a shorted capacitor of polar (Pca21) Hf0.5Zr0.5O2 (001) between RuAl(110) electrodes, 8 cation planes thick, ordered alloy, CsCl-type RuAl strained to fit the film, abrupt single-domain model, polarization counted from cubic fluorite, with 1/2 N added for each outermost cation at its top interface, polarized toward the top interface by PBEsol on r2SCAN+rVV10 geometries (remark: not checked against measurements) → normal component of the electric field within the film (negative if directed against the polarisation) -0.9 MV/cm
Si–O bond scission in SiF<sub>3</sub>-OSi(OH)<sub>3</sub>, a molecular model of SiO<sub>2</sub>, via acidic hydrolysis with H<sub>3</sub>O⁺ in water, 2 additional explicit water molecules, 1 M etchant, associative mechanism by LC-ωPBE-D3(BJ)/SMD//B3LYP-D4 (remark: this method missed its lab check; in ωB97M-V/SMD it lies below a neighboring minimum, so is no barrier from that side; probably too high, as the hydronium must stay beside the bond) → Gibbs free energy change at 25 °C from the isolated reactants to the third transition state (transfer of hydrogen) 54.3 kJ mol⁻¹, ΔG(TS4) vs. separated reactants (H transfer, 25 °C) 59.6 kJ mol⁻¹
interstitial C near the interface of SiO2 on 4H-SiC(1-100), 1.0 Å into the amorphous SiO2 from interface 1, bonded to 1 C + 1 O at charge +2, bonded to 1 O at charge -2 by DFT-HSE06 (remark: one site in one model; its rebonding leaves an atom further out short of a bond) → total spin magnetization in charge state -2 0.00 Bohr magnetons, nearest-neighbour distance of the C atom (C–O), q = -2 1.137 angstrom, partial charge of the carbon atom from intrinsic atomic orbitals, charge state -2 0.12 e
scission of the Si-N bond of Si(NH<sub>2</sub>)<sub>2</sub>F-NHSiH<sub>3</sub> (a Si3N4 model cluster) by OH⁻ in aqueous solution, 6 added explicit waters, c(etchant) = 1 mol/L, associative path instead of the lowest path located by PBE0-D3(BJ)/SMD//B3LYP-D4 (remark: this method missed its lab check; ωB97M-V's Si-N barriers are far below those from measured etch rates) → largest free energy barrier at 25 °C measured from the reactants or any preceding minimum 48.6 kJ mol⁻¹
aqueous complexation reaction [Ce(H<sub>2</sub>O)<sub>8</sub>]³⁺ + SO<sub>3</sub>²⁻ = [Ce(SO<sub>3</sub>)(H<sub>2</sub>O)<sub>7</sub>]⁺ + H<sub>2</sub>O, ligand, in any protonation state: sulfite by r2SCAN-D4/SMD//B3LYP-D4 with no outer waters (remark: the same calculation in ωB97M-V/SMD missed its lab check; the method's mean absolute error on like measurements is 10.1 log units; Ce's f orbital was held fixed, which can move it by several kJ/mol) → log₁₀ K<sub>bind</sub> (25 °C) 18.3
the reaction SiCl3N(C(CH3)(NCH(CH3)2))(CH(CH3)2)* → SiCl2N(C(CH3)(NCH(CH3)2))(CH(CH3)2)* + Cl* on Co/Si-terminated CoSi2(110) by rev-vdW-DF2 (remark: this method missed its lab check; a lower, chelated state may have been missed) → reaction barrier measured from the adsorbed reactant 0.63 eV
fluorinated (-111) surface of monoclinic HfO<sub>2</sub> with 18.3 fluorine atoms per square nanometer, one impact of a neutral 50 eV Kr atom, polar angle 0°, aim 0.1 Å from highest Hf, trajectory clearing F at 1.8 Å above the top by 0.54 Å and Hf at the top by 0.10 Å, T<sub>slab</sub> = 0 K, depth origin at the host's highest atom, positive downward by r2SCAN molecular dynamics (remark: one trajectory, not a mean) → substrate kinetic energy E<sub>k</sub> at 1.2 fs 0.00 eV, substrate kinetic energy E<sub>k</sub> at 7.3 fs 0.00 eV, substrate kinetic energy E<sub>k</sub> at 13.4 fs 0.07 eV, substrate kinetic energy E<sub>k</sub> at 19.8 fs 2.80 eV, substrate kinetic energy E<sub>k</sub> at 27.6 fs 18.13 eV, substrate kinetic energy E<sub>k</sub> at 36.5 fs 16.97 eV
the aqueous half-reaction [TiOCl2(H2O)3] + e⁻ ⇌ [TiCl2(OH)2(H2O)2]⁻ by PBE0-D3(BJ)/SMD//B3LYP-D4 with no outer waters and a literature proton hydration energy (remark: the same calculation in ωB97M-V/SMD missed its lab check; the method's mean absolute error on like measurements is 0.38 V; a structure keeps a stray imaginary mode) → standard electrode potential relative to the standard hydrogen electrode (SHE) -0.44 V